Computed values

We ran PBE+D3(BJ) on LaInGa in P-6m2 and found that its N(E) within ~0.2 eV of EF is 0.513 states/eV per atom and its ⟨vF⟩ is 5.497 10⁵ m/s.
We ran DFT (PBE) on Sr2MnVO6 in P4/mmm and found that its N(E) within ~0.2 eV of EF is 0.212 states/eV per atom, its spin polarization near EF is -26.69 % and its highest spin moment of any atom is 2.559 μB.
We ran DFT (PBEsol) on tetragonal InGe in I-4m2, #119 and found that its N(E) within ~0.2 eV of EF is 0.484 states/eV per atom.
When trigonal HfSi2C3 in P3m1, #156 is calculated with LAK, the N(E) within ~0.2 eV of EF is 0.138 states/eV per atom.